compound  symmetry  functional  computed band gap [eV]
Lu2RuO6  Pc  r²SCAN  0.71